Calculated properties

Task: estimate the DD-RSH-CAM result for CdTiN2 (space group I-42d) (on the lattice of ZnTiN2).
Answer: calculated smallest direct gap 4.153 eV

Task: estimate the HSE06 result for SnSr2H8 (space group C2/m).
Answer: calculated smallest direct gap 3.571 eV

Task: estimate the r2SCAN+D3(BJ) result for C4H6N4O4 (space group R-3) (at 4 GPa).
Answer: calculated smallest direct gap 3.081 eV

Q: What does HSE06 give for Ti3N4 (space group Pnma)?
A: The calculated smallest direct gap is 0.997 eV.

Q: What does SCAN+rVV10 give for CuRb4CsSb2 (space group R-3m) (+2.25% shear strain between [0001] and [1-100])?
A: The calculated smallest direct gap is 1.375 eV.

Q: What does B1WC give for cadmium dolomite (CdMgC2O6) (-4.5% uniaxial strain along [11-20])?
A: The calculated smallest direct gap is 6.207 eV.

Q: What does r2SCAN0 give for SnHf2SSe5 (space group P3m1) (+2% biaxial strain in the (0001) plane)?
A: The calculated smallest direct gap is 2.800 eV.

Task: estimate the PBE0 result for ZnHg2SeTe2 (space group P3m1).
Answer: calculated smallest direct gap 0.669 eV

Q: What does HSEsol give for RbKOsO2F4 (space group Cm) (at 12 GPa)?
A: The calculated smallest direct gap is 3.093 eV.

Task: estimate the rVV10+U+SOC result for Na3Ba3Sb2Bi (space group P-62m).
Answer: calculated smallest direct gap 0.496 eV

Task: estimate the MVS result for Bi2Te3 (space group Fdd2) (+1% biaxial strain in the (100) plane).
Answer: calculated smallest direct gap 0.971 eV
In the lab, unstrained Bi2Te3 (R-3m) shows a smallest direct gap of 0.18 eV.

Task: estimate the r2SCAN+D4 result for Ga3Al5Sb4As4 (space group Cm).
Answer: calculated smallest direct gap 0.396 eV